Calculated properties

A neutral Te atom on Si's site in Si(001)-2×1, clean, simulated with four surface dimers per cell (surface cell area 1.18 nm²) was studied in r²SCAN+rVV10, where its mean length of the Te atom's bonds to the host (in the second atomic layer) equals 2.65 Å, its mean length of the Te atom's bonds to the host (in the third atomic layer (between the dimer rows)) equals 2.67 Å, its mean length of the Te atom's bonds to the host (in the fourth atomic layer (between the dimer rows)) equals 2.67 Å, its mean length of the Te atom's bonds to the host (in the sixth atomic layer) equals 2.64 Å and its mean length of the Te atom's bonds to the host (in the ninth atomic layer) equals 2.65 Å.